tetragonal InSe (I4/mcm) by PET-OMat-S (machine-learned potential) -> ΔE_f -0.46 eV atom⁻¹; vs experiment: InSe (rhombohedral, R3m): formation enthalpy -118 kJ/mol, or -0.6115 eV/atom (298 K)
thortveitite-type Cu2P2O7 by DFT-PBE -> ΔE_f -1.60 eV atom⁻¹
SnMoTe4 (P2/m) by MS2 (remark: doubtful: it includes the strain energy of another functional's geometry) -> ΔE_f -0.08 eV atom⁻¹
orthorhombic Al3B5N8 (Pmm2) by rev-vdW-DF2 -> ΔE_f -1.00 eV atom⁻¹